Formula  Space group  System  Method  Remark  Surface energy [J/m2]
Al5Cu(110) surface  Pmmm  slab thickness = 11.2 Å  PBEsol  -  0.94
Ag3Te  I4/mmm  (100) surface, 8.5 Å film  HSE06  doubtful: it includes the strain energy of another functional's geometry  0.46
AlCsH2(100) surface  Cmcm  slab thickness = 11.9 Å  r²SCAN+SOC  doubtful: it includes the strain energy of another functional's geometry  0.34
MoV2Nb8(001) surface  C2/m  slab thickness = 10.6 Å  r2SCAN  -  2.66
Pt5Al  P-62m  (10-10) surface, 8.3 Å film  WC  doubtful: it includes the strain energy of another functional's geometry  2.40
Mn2Rh6B  Fm-3m  (111) surface, 13.4 Å film  r2SCAN  -  2.06
OsSbTe  P21/c  (100) surface, 12.1 Å film  r2SCAN  -  1.11
AlCuIrRu(110) surface  P4mm  slab thickness = 10.1 Å  vdW-DF3-opt1  doubtful: it includes the strain energy of another functional's geometry  2.29
ordered Ga0.4Al0.6(10-11) surface  R-3m  slab thickness = 7.5 Å  r2SCAN  -  0.72
AlWTaTi(110) surface  P4mm  slab thickness = 11.5 Å  PBEsol  -  2.49
CuIr2Sc3(110) surface  P4/mmm  slab thickness = 4.4 Å  PET-OMAD-S (machine-learned potential)  -  1.48
Cu6NiSc2(001) surface  C2/m  slab thickness = 11.2 Å  MACE-MPA-0 (machine-learned potential)  -  1.16